Computed values

We ran RPA@PBEsol on the Co-Pd compound CoPd [Pmma, #51] (remark: doubtful: it includes the strain energy of another functional's geometry) and found that its mixing enthalpy (reference states: Co and Pd, both in space group P63/mmc) is -60.81 meV atom⁻¹.
We ran GGA-PBEsol on an aluminum atom occupying a gallium lattice site (Al_Ga) in Mn-Ga compound Mn3Ga [P2_1/m, #11] (sublattice concentration 1/8) (remark: doubtful: the cells may be in different spin or electronic states, so their differences needn't come from the stated change) and found that its total spin magnetic moment of the cell is 0.149 Bohr magnetons.
When a neutral S vacancy (site 3 of 3) in NbW3S3Se5 [Pm] (24-atom cell, from the pure elements) is calculated with rVV10, the formation energy is 3.52 eV.
We ran r2SCAN+SOC on the (11-20) surface of Ba-Ni-Ga compound BaNiGa2 [R-3m, #166] (8.3 Å thick layer) and found that its specific surface energy is 0.84 J m⁻².
We ran r²SCAN on a selenium atom occupying a sulfur lattice site (Se_S) (next to 2 Th) in Cs2ThH2S4 [P-1, #2] (sublattice concentration 1/16) and found that its lattice constant a is 4.168 Å, its cell length b is 7.692 Å, its c-axis lattice parameter is 9.233 Å, its average bond length at the dopant site (2 nearest neighbors) is 2.898 Å and its atomic volume change ΔΩ/Ω_0 is 0.910 %.
When an arsenic atom occupying a selenium lattice site (As_Se) in magnesium aluminum selenide (MgAl2Se4) [I-42m, #121] (sublattice concentration 1/20) is calculated with GGA-PBEsol, the energy of substitution is 2.00 eV.
We ran GGA-PBEsol on K4Pd2Te3Se [Cm] and found that its orientationally averaged effective hole mass (harmonic average) is 1.639 m_e, its polycrystalline shear modulus in the Voigt-Reuss-Hill approximation is 6.21 GPa, its Young's modulus E in the Hill approximation is 17.20 GPa, its highest phonon frequency at q = 0 for the cell used in the calculation is 214.0 1/cm, its energy relative to the composition-weighted average of K2PdSe2 and K2PdTe2 in their Cmc21 forms is 9.374 meV atom⁻¹ and its Poisson's ratio (Hill) is 0.384.
When the (11-20) surface of Li-Nd-Bi compound Li3NdBi2 [P-3m1, #164] (4.7 Å thick layer) is calculated with GGA-PBEsol (remark: doubtful), the work function Φ is 3.66 eV.
We ran HSE on the Ca-Ag-Ga compound CaAgGa4 [C2/m, #12] and found that its calculated E_g is 0.00 eV.
When the (110) surface of CaSc4Zn5 [P4/mmm] (7.1 Å film) is calculated with GGA-PBEsol, the specific surface energy is 1.27 J m⁻².
Experiment gives MgF2 (P42/mnm) a band gap of 12.0 eV. We ran r²SCAN on alpha-PbO2-type magnesium fluoride and found that its calculated largest eigenvalue gap in the neighborhood of the Fermi level is 8.316 eV and its calculated HOMO-LUMO energy gap ΔE_HL is 8.316 eV.
We ran GGA-PBEsol on the (110) surface of MnFe3CoNi [P4mm] (5.2 Å film) (remark: doubtful: the run may have ended in a false, metastable or unconverged electronic or spin state) and found that its specific surface energy is 3.04 J m⁻².
We ran DFT-LDA on a bromine atom occupying an oxygen lattice site (Br_O) (site 1 of 3) in a sheet of arsenic dioxide (sublattice concentration 1/16) and found that its calculated largest eigenvalue gap in the neighborhood of the Fermi level is 2.265 eV and its calculated HOMO-LUMO energy gap ΔE_HL is 0.290 eV.
We ran GGA-PBEsol on lithium iron tin oxide (LiFeSn2O6) [C2/c, #15] (remark: not the ground state) and found that its magnetic moment per atom is 0.50 μ_B/atom.
When the (101) surface of Nb-Pd compound NbPd [P4/mmm, #123] (9.2 Å thick layer) is calculated with GGA-PBEsol, the work function Φ is 4.74 eV.
We ran PET-OMat-S (machine-learned potential) on Sc substituting for Zr in Hf3Zr3FeBi2 [P31m] (1 in 9) and found that its energy of substitution is -0.22 eV.
When a neutral oxygen vacancy (V_O) (site 1 of 3) in magnesium zinc oxide (Mg2ZnO3) [Ama2, #40] (24-atom cell, μ_i = μ_i(pure element)) is calculated with GGA-PBEsol, the formation energy is 4.67 eV.
We ran GGA-PBEsol on the (001) surface of CeSF [P4/nmm] (13.8 Å film) and found that its work function Φ is 4.57 eV.
When the (010) surface of Pb4S3Se [P21/m] (10.5 Å film) is calculated with HISS+SOC, the calculated E_g is 1.17 eV.
When a two-dimensional structure of scandium monochloride [R-3m, #166] (1 layer thick) is calculated with HSE06+D3(BJ), the work function Φ is 4.31 eV.
When a neutral oxygen interstitial (O_i) in SrCoO6At [P312, #149] (27 atoms per supercell) is calculated with DD-RSH-CAM (remark: doubtful: differences from other cells or methods may come from unequal k-meshes, smearings or other settings), the highest spin magnetic moment among all atomic sites is 1.489 Bohr magnetons.
We ran r²SCAN on the Ni-Cu-Al compound Ni2CuAl [I4/mmm, #139] and found that its lattice constant a is 3.734 Å, its c-axis lattice parameter is 6.454 Å, its theoretical density is 7.673 g/cc, its mean NN distance is 2.468 Å and its min. internuclear distance is 2.468 Å.
When Y substituting for Th in Th3As4 [I-43d] (1 in 12) is calculated with r²SCAN, the energy of substitution is 0.56 eV.
We ran PET-OMat-S (machine-learned potential) on a neutral Ir vacancy in CaFeIrP2 [I-4m2] (25-atom cell, from the pure elements) and found that its formation energy is 0.76 eV.